{"compound": "amorphous In-Zn oxide (In:Zn = 2:1)", "system": "metal with a share of the trapped electrons at an O vacancy (charge 0)", "method": "HSE06 on r2SCAN geometries", "remark": "such values missed their lab check, which had only other elements; a learned potential made the glass; some sites may ionize in a larger cell; some sites aren't minima in HSE06; some sites include a lasting rearrangement of the glass", "average magnitude of C_Q = e²qQ/h for ¹¹⁵In over 34 sites where the species is In [MHz]": 231, "min abs(C_Q) for ¹¹⁵In over 34 sites where that atom is In [MHz]": 103, "max abs(C_Q) for ¹¹⁵In over 34 sites where that atom is In [MHz]": 462, "1σ variation over 34 In sites in the unsigned ¹¹⁵In NMR quadrupolar coupling C_Q [MHz]": 83, "absolute value of C_Q(¹¹⁵In), averaged over the 9 sites with 3-fold oxygen coordination [MHz]": 266, "absolute value of C_Q(¹¹⁵In), averaged over the 22 sites with 4-fold oxygen coordination [MHz]": 229}
{"compound": "amorphous InGaZnO4 (a-InGaZnO4)", "system": "nearest metal to an H on metal at an O vacancy holding one H (charge -1; with two electrons trapped on metals)", "method": "r²SCAN", "remark": "such values missed their lab check, which had only other elements; a learned potential made the glass; most sites may ionize in a larger cell; some sites include a lasting rearrangement of the glass; most sites are probably less stable than at charge +1", "average magnitude of C_Q = e²qQ/h for ¹¹⁵In over 16 sites where the species is In [MHz]": 295, "min abs(C_Q) for ¹¹⁵In over 16 sites where that atom is In [MHz]": 93, "max abs(C_Q) for ¹¹⁵In over 16 sites where that atom is In [MHz]": 451, "1σ variation over 16 In sites in the unsigned ¹¹⁵In NMR quadrupolar coupling C_Q [MHz]": 91, "average absolute quadrupolar coupling constant C_Q of In-115, 7 sites bonded to 4 O and 1 H [MHz]": 276, "average absolute quadrupolar coupling constant C_Q of In-115, 7 sites bonded to 5 O and 1 H [MHz]": 281}